Computed values

| Compound | Space group | System | Theory | Remark | Result |
|---|---|---|---|---|---|
| BaMg2P2 | I4/mmm | - | LDA | - | calculated band-gap energy 0.5 eV |
| In2SSe2 | Imm2 | - | HSE06 | - | calculated band-gap energy 1.8 eV |
| GaTaO4 | Cmmm | - | LDA | - | atomic volume 11 Å³ per atom |
| BrCl | Cmcm | biaxial ε_∥ = +0.5%, (100) plane | HSE06+BSE | - | E_b (lowest direct exciton) 1.637 eV; E_X (lowest bright state) 2.640 eV |
| LaRu2Si2N | I4/mmm | [110] axis strained uniaxially by -1.5% | HSE12s | - | atomic volume 16 Å³ per atom |
| Mg2Mn2SeTe3 | P-4m2 | - | PET-OMat-S (machine-learned potential) | not the ground state | c44 15.67 GPa; ν_VRH 0.370; longitudinal wave velocity of the polycrystalline aggregate 3.613 km/s; polycrystalline transverse sound velocity 1.641 km/s; Θ_D (elastic) 174.2 K |
| GaAl5N5P | P3m1 | biaxial ε_∥ = +3%, (0001) plane | r²SCAN | - | atomic volume 12 Å³ per atom |
| Ag2SnH6 | P-3m1 | - | r2SCAN+SOC | - | ΔE_f 0.5 eV per atom |
| Mg3Zn3S2Te3Se | Cm | - | PET-MAD-S 1.6 (machine-learned potential) | - | polycrystalline transverse sound velocity 2.230 km/s; Θ_D (elastic) 249.6 K |
| L11 CuNi | R-3m | - | PBEsol | doubtful | DOS within ~0.4 eV of E_F 1.162 states/eV per atom; spin polarization around the Fermi energy -16.84 %; maximum local spin moment 0.189 μB |
| Cs4BeSb2 | R-3m | - | r²SCAN | - | electron effective mass m* 0.33 m0 |
| Li2CuVS3Se | Cm | - | r2SCAN+SOC | - | atomic volume 24 Å³ per atom |
| Sn2TiS2Se4 | P-3m1 | - | MS0 | - | m_h* (harmonic average over directions) 0.486 m0 |
| B3 BeS | - | - | PBEsol | - | atomic volume 14 Å³ per atom |
| LaCu2Al | P63/mmc | - | PBEsol | - | B_0 78 GPa |
| TaNb2Mo5 | I4/mmm | -1.5% biaxial strain in the (001) plane | PBEsol | without LO-TO splitting | top zone-centre optical mode 268 cm⁻¹ |